Simulation summary

DFT (r2SCAN) predicts that a substitutional mercury impurity at the zinc site (site 3 of 3) in CaZn₇O₈ (space group P3m1, trigonal) (14.3% Hg) has a cell length a of 6.737 Å, a lattice constant c of 5.296 Å, a ⟨d⟩ from the doped site to its 4 NNs of 2.259 Å and a lattice volume change on a per-atom basis of 4.981 %. DFT (r2SCAN) predicts that Nb₃VMo₂Si₄ (space group Amm2, orthorhombic) has a density of 7.071 g cm⁻³, a nearest-neighbor distance averaged over all atoms of 2.487 Å, a cell length a of 3.470 Å, a lattice parameter b of 9.338 Å, a lattice constant c of 9.188 Å and a mean interatomic distance between niobium and its 6 nearest neighbouring atoms of 2.624 Å. hybrid DFT (HSE06) gives neutral tin on the silicon site (3-fold site) in GeSi₂C₂Sn (space group P6₃mc, hexagonal) (36-atom cell) a D(E) averaged from about 0.4 eV below to about 0.4 eV above EF of 0.091 states/eV per atom. r²SCAN+SOC predicts that Au substituting for Hf in HfWSi (space group Pnma) (1 in 8) has a D(E) averaged from about 0.4 eV below to about 0.4 eV above EF of 0.319 states/eV per atom. DFT (r2SCAN) predicts that TiTa₂ (space group I4/mmm, tetragonal) has a cell length a of 3.320 Å, a lattice constant c of 9.655 Å, a density of 12.78 g cm⁻³, a nearest-neighbor distance averaged over all atoms of 2.825 Å and a shortest nearest-neighbor distance of 2.802 Å. DFT-PBEsol gives a neutral vanadium vacancy in RbVBr₃ (space group P6₃/mmc, hexagonal) (30-atom cell) a total spin magnetic moment of the cell of 13 μB and a largest local magnetic moment (spin contribution) of 2.371 μB. hybrid DFT (HSE06) predicts that a BaAg₂BSe₄(100) slab (space group I-42m, tetragonal) (6.8 Å film) has a calculated bandgap energy of 0.00 eV. r²SCAN+rVV10 gives a WCo₂Pt(100) slab (space group I-4m2, tetragonal) (5.5 Å film) a D(E) averaged from about 0.2 eV below to about 0.2 eV above EF of 0.804 states/eV per atom, a spin polarization around the Fermi energy of -21.10 % and a largest local magnetic moment (spin contribution) of 1.958 μB. TASK predicts that NaCuZnSnS₄ (space group I-4, tetragonal) has a conduction-band effective mass of 0.29 mₑ. DFT (LDA) gives neutral copper on the platinum site in PtNiCuAl₃ (space group P3m1, trigonal) (36-atom cell) a D(E) averaged from about 0.4 eV below to about 0.4 eV above EF of 0.267 states/eV per atom. PET-OMAD-S (machine-learned potential) predicts that a TaRuRhGa(100) slab (space group I-4m2, tetragonal) (10.3 Å film) has a specific surface energy of 2.32 J/m². r²SCAN-L predicts that a substitutional zinc impurity at the silicon site in Hf₅Si₃ (space group P6₃/mcm, hexagonal) (1 in 12) (remark: doubtful: it includes the strain energy of another functional's geometry) has an energy of substitution of 1.37 eV. DFT-PBEsol gives a substitutional germanium impurity at the gallium site (5-fold site) in ScPdGa₄ (space group P2₁/m, monoclinic) (1 in 16) a D(E) averaged from about 0.4 eV below to about 0.4 eV above EF of 0.326 states/eV per atom. DFT-PBEsol predicts that Sc2As (space group P4/nmm) has a compression modulus of 92 GPa. DFT-PBEsol gives a neutral palladium vacancy in Ba₂Pd₆SnP (space group R-3m, rhombohedral) (30-atom cell) (remark: doubtful: the average over energy may be far from the value at the Fermi level itself, and can even change the other way) a D(E) averaged from about 0.4 eV below to about 0.4 eV above EF of 0.410 states/eV per atom. MS-B86bl predicts that Cu₃AsSe₄ (space group P-43m, cubic) has a D(E) averaged from about 0.4 eV below to about 0.4 eV above EF of 0.455 states/eV per atom. r²SCAN+D3(BJ) gives Hf₂ZrNb₂S₁₀ (space group P3m1, trigonal) a cell length a of 3.539 Å and a lattice constant c of 29.30 Å. DFT (r2SCAN) predicts that a substitutional palladium impurity at the cobalt site in CsCl-type CoSi (space group Pm-3m, cubic) (1 in 16) (remark: doubtful) has a total spin magnetic moment of the cell of 12.86 μB. rMS-RPBEl predicts that a SrAuSbSe₃(010) slab (space group P2₁/m, monoclinic) (8.0 Å film) (remark: doubtful: it includes the strain energy of another functional's geometry) has a specific surface energy of 0.01 J/m². PET-OMat-S (machine-learned potential) predicts that Bi₂AsTe (space group R-3m, rhombohedral) has a compression modulus of 54 GPa. DFT-PBEsol gives a ScZr₄In(010) slab (space group Cmmm, orthorhombic) (7.1 Å film) a D(E) averaged from about 0.2 eV below to about 0.2 eV above EF of 1.806 states/eV per atom. HLE17 predicts that Sr₈PtBi₅ (space group I-4, tetragonal) has a D(E) averaged from about 0.4 eV below to about 0.4 eV above EF of 0.583 states/eV per atom. rVV10 predicts that a sheet of ordered PtS₁.₅Se₀.₅ (space group P2/m, monoclinic) (1 layer) has a cleavage energy of 0.47 J/m². rVV10 predicts that Bi substituting for Se (site 4 of 4) in In3Ga5Se4S4 (space group P3m1) (1 in 12) has an energy of substitution of 2.08 eV. hybrid DFT (HSE06) gives Zn₂Hg₂STe₃ (space group Cm, monoclinic) a calculated bandgap energy of 0.20 eV. DFT-PBEsol gives a substitutional iodine impurity at the bromine site (site 1 of 2) in Sc₄BBr₃Cl₂ (space group P-1, triclinic) (1 in 9) a D(E) averaged from about 0.4 eV below to about 0.4 eV above EF of 0.393 states/eV per atom. DFT (r2SCAN) predicts that Ga3Al5As8 (space group Pm) has a cell length a of 8.026 Å, a lattice parameter b of 4.017 Å and a lattice constant c of 11.34 Å. r²SCAN+D3(BJ)-ATM predicts that CaYRh₂ (space group P4/mmm, tetragonal) has a D(E) averaged from about 0.2 eV below to about 0.2 eV above EF of 0.351 states/eV per atom and an average Fermi velocity of 8.119 10⁵ m/s. DFT-PBEsol predicts that a substitutional oxygen impurity at the nitrogen site (site 2 of 6) in HfZrTi₄N₆ (space group P3m1, trigonal) (1 in 24) has an energy of substitution of -1.32 eV. BEEF-vdW gives a V₅W₄Ru(101) slab (space group P4/mmm, tetragonal) (8.9 Å film) a work function Φ of 4.05 eV. hybrid DFT (HSE06) gives a Cd₄ZnS₄Te(100) slab (space group I-4m2, tetragonal) (4.1 Å film) a specific surface energy of 0.27 J/m². hybrid DFT (HSE06) predicts that a neutral Ti-on-Al antisite in Ti3Nb2Al2C3 (space group R-3m) (40-atom cell, from the pure elements) (remark: doubtful: it includes the strain energy of another functional's geometry) has a ΔEf of 1.27 eV.